Simulation summary

compound	space group	case	theory	result
Si₂CN₄	Aea2, No. 41	Nb_{Si}	DD-RSH-CAM	distance from the Nb atom to its nearest neighbour, N (charge +1) 1.89 Å; displacement of the Nb atom from the lattice site (charge +1) 0.12 Å; distance from the Nb atom to its nearest neighbour, N (charge 0) 1.96 Å; displacement of the Nb atom from the lattice site (charge 0) 0.23 Å; distance from the Nb atom to its nearest neighbour, N (charge -1) 2.04 Å; displacement of the Nb atom from the lattice site (charge -1) 0.37 Å
Al₇BN₈	Cm, No. 8	Nb_{B}, atomically ordered alloy	HSE06 hybrid DFT	distance from the Nb atom to its nearest neighbour, N (charge -1) 2.16 Å; displacement of the Nb atom from the lattice site (charge -1) 0.32 Å